Within rSCAN, SnAlSc6C2 (Fm-3m, no. 225) is found to have a calculated bandgap of 0.00 eV. MgZn3S2Se2 (R3m) (+0.5% uniaxial strain along [0001]) was studied in HSE06, where its calculated bandgap equals 2.62 eV. Within M06-SX, AlNiPdTi (F-43m, no. 216) is found to have a calculated bandgap of 0.00 eV. CaRb2Cl2I2 (I4/mmm, no. 139) (ε_biax = +2% in the (001) plane, all other strains zero) was studied in DD-RSH-CAM, where its calculated bandgap equals 6.78 eV. Within HSE06, SrYZn2Si2 (P-3m1) is found to have a calculated bandgap of 0.00 eV. Within HSE06, GePb2Si2C4Sn (P1, no. 1) is found to have a calculated bandgap of 1.18 eV. ordered Mg1.5Zn0.5Ag (P4/mmm, no. 123) was studied in vdW-DF, where its calculated bandgap equals 0.00 eV. Sr3SSe2 (P-3m1, no. 164) was studied in r2SCAN, where its calculated bandgap equals 2.69 eV. Within HSE06, ZnHgMgTe3 (Pmm2, no. 25) is found to have a calculated bandgap of 1.42 eV. Within HSE06, stannite-type CdCu2SiTe4 is found to have a calculated bandgap of 1.32 eV. Al3In2As2Sb3 (R3m, no. 160) was studied in HSE06, where its calculated bandgap equals 0.26 eV. SnPb2ZnSeTe3 (Pm) was studied in HSE06, where its calculated bandgap equals 0.69 eV. PtTa3B4 (Pmmm, no. 47) was studied in PBEsol, where its calculated bandgap equals 0.00 eV. Within DD-RSH-CAM, AlYF6 (Fm-3m, no. 225) is found to have a calculated bandgap of 14.50 eV. ordered P2Se0.5S0.5 (P-1, no. 2) was studied in PBE0+SOC, where its calculated bandgap equals 1.79 eV. Within PBEsol, PdP2 (palladium diphosphide) (C2/c, no. 15) ([001] axis strained uniaxially by -2.4%) is found to have a calculated bandgap of 0.23 eV. In the lab, unstrained PdP2 (C2/c) shows a band gap of 0.65 eV.